Simulation summary

Compound, System, Theory, Remark, Molecular adsorption energy (negative if bound) [eV]
amorphous SiO2 with 4.1 OH/nm², "H2 adsorbed on a full inhibitor layer of methanesulfonic acid (bound by MeSO3H + OH* → CH3SO3* + H2O; 3.4 per nm²), slab cell with a surface area of 1.45 nm²", optB88-vdW//r2SCAN+rVV10, r2SCAN+rVV10 missed its lab check on layers' densities and losses; one patch of a glass that a learned potential made; the slab has a lower form, -0.16
bare Ru(0001) slab, "H2O adsorbed on a full inhibitor layer of hexamethyldisilazane (bound by SiMe3(NHSiMe3) → Si2C6H18N* + ½ H2; 1.9 per nm²), slab cell with a surface area of 1.57 nm²", rev-vdW-DF2//r2SCAN+rVV10, r2SCAN+rVV10 missed its lab check on layers' densities and losses, -0.47
"NH2/NH-terminated amorphous Si3N4 (4.3 NH2/nm², 4.3 NH/nm²)", "TiCl4 adsorbed on a full inhibitor layer of acetylacetone (enol) (bound by Hacac + NH2* → C5H7O2* + NH3; 3.4 per nm²), slab cell with a surface area of 1.16 nm²", rev-vdW-DF2//r2SCAN+rVV10, not checked against measurements; one patch of a glass that a learned potential made; the slab has a lower form, -0.91
amorphous Al2O3 with 7.2 OH/nm², "MoO2Cl2 adsorbed on a full inhibitor layer of (diethylamino)trimethylsilane (bound by SiMe3(NEt2) + H* → SiC3H9* + C4H11N; 2.7 per nm²), less one molecule per cell,, slab cell with a surface area of 1.11 nm²", ωB97M-V//r2SCAN+rVV10, not checked against measurements; one patch of a glass that a learned potential made; the slab has a lower form, -1.26